Computed values

Ru2PtNi (space group Cm), (010) surface, 6.6 Å film | r2SCAN meta-GGA | calculated energy gap: 0.00 eV
orthorhombic TaAl (010) surface (space group Cmmm), 19.0 Å film | PET-OMat-S (machine-learned potential) | surface energy σ: 1.87 J/m2
layered hexagonal aluminum nitride (101̄0) surface (space group P6₃/mmc), 11.4 Å film | MS2 (remark: doubtful: it includes the strain energy of another functional's geometry) | surface energy σ: 2.03 J/m2
orthorhombic Ni₂GaSb (space group Pmn2₁) | PET-OMat-S (machine-learned potential) | B0: 99 GPa
monoclinic In₂Al₂P₃As (space group Pm) | PBE+D3 | calculated energy gap: 1.06 eV
orthorhombic ordered Hf₀.₅Zr₀.₅As₂ (100) surface (space group Pmn2₁), 7.3 Å film | GGA-PBE (remark: doubtful: it includes the strain energy of another functional's geometry) | surface energy σ: 1.15 J/m2
monoclinic InGa₅Te₆ (space group Cm) | r2SCAN+D3(BJ) | mean atomic volume: 31.4 Å3/atom
HfZrC2 (space group R-3m), Mo substituting for Hf, 1 in 7 | SevenNet-l3i5 (machine-learned potential) | ΔE_sub: 2.03 eV
orthorhombic La₃In₈Pb (space group Pmmm) | r2SCAN meta-GGA | length of lattice vector a: 4.773 Å | cell length b: 4.827 Å | c-axis lattice parameter: 14.30 Å
Ni (space group Fm-3m), (111) surface, 8.1 Å film | LDA (VWN) (remark: doubtful: it includes the strain energy of another functional's geometry) | surface energy σ: 2.49 J/m2 [measured: Ni (Fm-3m): mean surface energy = 1.82 J/m²]
Li4AgCl5 (space group I4/mmm) | GGA-PBEsol | mean atomic volume: 17.8 Å3/atom
cubic HAlO₂ (space group Pa3̄) | GGA-PBEsol | E_form: -2.25 eV per atom [measured: Al2O3(H2O) (α): formation enthalpy = -479 kcal/mol (298 K)]
monoclinic copper germanium sulfide | GGA-PBEsol | mean atomic volume: 18.1 Å3/atom
cubic Nb₆AlIr (space group Pm3̄) | PW91 | E_form: -0.33 eV per atom
AlB2-type chromium diboride (112̄0) surface (space group P6/mmm), 7.4 Å film | GGA-PBE | vacuum work function: 5.52 eV [measured: CrB2 (P6/mmm): work function = 3.18 eV (extrapolated to 0 K from linear high-temperature dependence)]
orthorhombic nickel monosilicide (NiSi) (space group Pmmn), (010) surface, 9.8 Å film | GGA-PBEsol | density of states at the Fermi level: 0.363 states/eV per atom
PbSnSeTe (space group R3m), (11-20) surface, 8.9 Å film | GGA-PBE | avg. NN distance rNN: 2.867 Å | slab thickness between the outermost nuclei: 6.920 Å | shortest interatomic contact: 2.775 Å
orthorhombic TiPtSi₂ (010) surface (space group Pmc2₁), 6.6 Å film | GGA-PBE | surface energy σ: 1.47 J/m2
antifluorite potassium sulphide (111) surface, 16.6 Å film | PBE+D3 | calculated Eg^dir: 2.353 eV
monoclinic WGeSi (space group Cm), Ga_Si (next to 5 Ge and 5 W), 1 in 12 | r2SCAN meta-GGA | length of lattice vector a: 8.656 Å | cell length b: 3.267 Å | c-axis lattice parameter: 12.68 Å | avg. dopant–NN distance (10 neighbors): 2.692 Å | volume change per atom: 0.446 %
D023 zirconium trialuminide (100) surface, 10.0 Å film | r2SCAN meta-GGA | vacuum work function: 4.34 eV [measured: ZrAl3 (phase not stated): work function = 3.31 eV (1400 K, approximate)]
monoclinic Hf₄AuAgAl₆ (space group C2/m), neutral V_Al (next to 2 Ag and 4 Al), 36-atom cell, from the pure elements | PET-OMAD-S (machine-learned potential) | E_f: 2.12 eV
monoclinic HfZr₅N₆ (100) surface (space group C2/m), 13.8 Å film | GGA-PBE | avg. NN distance rNN: 2.237 Å | slab thickness between the outermost nuclei: 11.62 Å | shortest interatomic contact: 2.145 Å
GdYPt2Bi2 (space group R3m), Zr substituting for Y, 1 in 4 | GGA-PBEsol | length of lattice vector a: 4.702 Å | c-axis lattice parameter: 23.08 Å | avg. dopant–NN distance (4 neighbors): 2.752 Å | volume change per atom: -0.528 %
tetragonal CoRuAl₂ (110) surface (space group P4/mmm), 10.3 Å film | PW91 | mean density of states in a window of roughly ±0.2 eV centred on EF: 0.791 states/eV per atom
Hf3Si3N8 (space group R3), neutral Hf vacancy, 28-atom cell, from the pure elements | GGA-PBEsol | E_f: 11.38 eV
rocksalt magnesium oxide (001) surface, 17.0 Å film | DFT-LDA (remark: doubtful: it includes the strain energy of another functional's geometry) | surface energy σ: 1.24 J/m2 [measured: surface energy = 1.2 J/m² ((001) face, extrapolated to 0 K, cleavage or contact angle)]
L10 PdPt (space group P4/mmm) | SCAN | ρ0λ along c: 4.450 10⁻¹⁶ Ω m² | ΔH_mix from the Fm3̄m end members Pd and Pt: -48.24 meV atom⁻¹
RuGe (space group Pm-3m), (110) surface, 4.3 Å film | r2SCAN meta-GGA | vacuum work function: 4.64 eV
tetragonal Fe₆AlAsN₂ (100) surface (space group I4̄2m), 5.2 Å film | r2SCAN meta-GGA | calculated energy gap: 0.00 eV
alpha-cristobalite GeO2 (space group P41212), (001) surface, 5.5 Å film | GGA-PBE | electron affinity: 5.99 eV
monoclinic Ga₆TeSe₅ (space group Cm), 2D sheet, 2 layers | HSE06@PBE (remark: doubtful) | IP: 5.57 eV